Simulation summary

According to DFT-PBE, Zr₂SiB₂ (P6̄m2) has a volume of 13.7 Å³ per atom. According to r²SCAN+U, CoCrVO₅ (C2/c) has a largest atomic moment of 2.58 μB, a magnetisation of 0.00 T and a lead of parallel spins over the best other order of -19 meV per magnetic atom. At the DFT (r2SCAN) level, HfCo₅ (P6/mmm) shows an energy of formation of -0.08 eV per atom. According to DFT (r2SCAN), UAsN (P4/nmm) has an energy of formation of -1.31 eV per atom. At the DFT (r2SCAN) level, Zr₃Ni₂Be₄ (C2/m) shows a net moment of 0.00 μB per atom. At the DFT-PBE level, Dy₅Tl₄ (P6₃/mcm) shows a density of 10.69 g/cm³, an energy above competing phases of -3 meV/atom and a states at Fermi level of 0.79 per eV per atom. According to r²SCAN+rVV10, SiCl (P-3m1) has a density of 2.10 g/cm³, an energy above competing phases of 115 meV/atom and a cohesive energy of 3.89 eV/atom. At the hybrid DFT (HSE06) level, CsSmCdSe₃ (Cmcm) (remark: 4f levels left out) shows a calculated band gap of 3.03 eV. As measured, it has a band gap of 2.45 eV (single crystal, (001) face).